According to r2SCAN+rVV10 shifted to the HSE06 gap, FrGdTe2 (R-3m) has an ordinary refractive index at 589 nm of 2.94 and a refractive index for 589 nm light polarised parallel to the c-axis of 2.74.

At the r2SCAN shifted to the HSE06 gap level, Cs3Au2O4 (C2) shows a b-axis refractive index at 589 nm of 1.85, a refractive index at 589 nm for light polarized almost perpendicular to the bc plane of 2.03 and a refractive index at 589 nm at 3° to the c axis of 2.19.